DFT results

formula; symmetry; case; method; remark; result
Mo(S1−xTex)2 (x = 0.1165); P6_3/mmc, no. 194; randomly mixed alloy; r²SCAN+rVV10; -; V/N 19.3 Å³/atom
MgO6P2; C2/c, no. 15; vacant O site (Va(O)), site 8f at 0.03 0.38 0.4, in the growth that favours it most; r²SCAN with HSE06 band edges; further charges may be stable; "E_form at the VBM (q = +2) -2.35 eV; E_form at the VBM (q = +1) -1.02 eV; E_form at the VBM (q = 0) 1.01 eV"
AsCuGa2S2; I-4m2, no. 119; N dopant on a S site (N(S)); DD-RSH-CAM; further charges may be stable; "charge-state transition level (0/-) referenced to the VBM 1.12 eV; charge-state transition level (0/-) under the CBM 0.37 eV"
GeKNaO3; Pna2_1, no. 33; (110) surface, terminated by Na over KO; r2SCAN meta-GGA; -; "lowest empty surface level below the bottom of the conduction band 0.30 eV; mean of the two principal surface stresses (tension positive) 0.3 N/m"